Calculated properties

[DFT-HSE06] monoclinic barium bismuth oxide [C2/m, #12], uniaxially strained by +3% along [001]: theoretical lowest direct bandgap = 2.037 eV, E(ε) − E(0) = 7.314 meV per atom, stress along the uniaxial loading direction (positive for tension) = 4.810 GPa
[HSE06+D3] C4H6N2O2Ge [Pmmn, #59]: theoretical band gap = 6.6 eV
[PET-MAD-S 1.6 (machine-learned potential)] Ga2AlAsSe3 [Cm]: E_form = -0.7 eV atom⁻¹
[optB88-vdW] In4SSeTe4 [Cm, #8]: cell volume per atom = 31 A^3/atom
[DFT-PBEsol] Pd3Cu4 [Immm]: cell volume per atom = 13 A^3/atom
[DFT-r2SCAN] Ir2MoRu4W [Amm2, #38]: K_0 = 345 GPa
[DFT-r2SCAN] PdSr3 [P6322, #182]: cell volume per atom = 43 A^3/atom
[AM05] HgIrLi2 [I4/mmm]: D(E) averaged from about 0.2 eV below to about 0.2 eV above E_F = 0.395 states/eV per atom
[DFT-r2SCAN] GdPdGa [P-62m]: E_form = -0.9 eV atom⁻¹
[DFT-PBEsol] FePt2Ni [P4/mmm], +0.75% biaxial strain in the (001) plane: net magnetic moment μ = 1.2 Bohr magnetons per atom
[DFT-r2SCAN] Nb4Ru2NiAl9 [P4mm]: E_form = -0.4 eV atom⁻¹
[rVV10] tetradecafluoropentacene [P21/c, #14], (010) in-plane biaxial strain of -3%, no out-of-plane cell relaxation: direction-averaged hole mass m_h (harmonic mean) = 1.790 m₀, E(ε) − E(0) = 3.798 meV per atom, direction-averaged in-plane stress σ_ip (positive for tension) = -2.199 GPa
[PBEsol+SOC] UPd5Al2 [I4/mmm], +1.5% biaxial strain in the (110) plane: D(E) averaged from about 0.2 eV below to about 0.2 eV above E_F = 1.061 states/eV per atom, maximum local spin moment = 1.636 Bohr magnetons, maximum on-site orbital magnetic moment (absolute value) = 2.913 Bohr magnetons
[GAM] BiCa2CdP [Cmc21, #36], uniaxially strained by -0.75% along [100]: E(ε) − E(0) = 0.380 meV per atom, stress along the uniaxial loading direction (positive for tension) = -0.443 GPa
[DFT-PBEsol] Ge2Mg [I4/mmm, #139]: K_0 = 57 GPa
[DFT (LDA)] HgGe2SnS4 [Cmmm]: D(E) averaged from about 0.2 eV below to about 0.2 eV above E_F = 0.172 states/eV per atom
[DFT-PBEsol] MoNbTaW [Imm2, #44]: E_form = -0.1 eV atom⁻¹
[G0W0+BSE] AsO6SbSr [P-31m, #162]: binding energy of the first direct exciton = 0.797 eV, refractive index at λ = 589 nm from the Bethe–Salpeter equation = 1.875
[PET-OMAD-S (machine-learned potential)] Ca2Ir4Sn3Zn [P-4m2, #115]: lowest zone-center optical phonon frequency (negative if imaginary) = 34.65 1/cm
[PET-OMat-S (machine-learned potential)] As2GaIn3Sb2 [Amm2, #38], (010) in-plane biaxial strain of -1%: cell volume per atom = 31 A^3/atom
[SevenNet-0 (machine-learned potential)] Br6K2NaU [Fm-3m, #225]: cell volume per atom = 39 A^3/atom
[WC] iron digermanide [P4/mmm, #123], AFM, alternating (110) planes (remark: doubtful: it includes the strain energy of another functional's geometry): energy difference E − E(FM start) = 1.69 meV per Fe atom
[DFT-PBEsol] CrIr6W [P4/mmm, #123]: cell volume per atom = 14 A^3/atom
[DFT-r2SCAN] Au4Pd [Immm, #71]: cell volume per atom = 17 A^3/atom